Calculated properties

Cs6Si43H6 (R32) by r2SCAN -> bulk modulus 59 GPa
potassium triniobate (#63) by r2SCAN+rVV10 -> bulk modulus 73 GPa
GaBe2Ta3C (#216) by r2SCAN -> bulk modulus 201 GPa
Rh2GaFeO6 (#146) by r2SCAN+U -> bulk modulus 230 GPa
lizardite (Mg3Si2O9H4) (#157) by r2SCAN+rVV10 -> bulk modulus 79 GPa
Ta2ZrS6 (#162) by r2SCAN+rVV10 -> bulk modulus 45 GPa
wurtzite aluminium nitride by r2SCAN -> bulk modulus 210 GPa; vs experiment: bulk modulus 207.9 GPa (hexagonal)
Mn2MgCaO4 (#31) by r2SCAN -> bulk modulus 110 GPa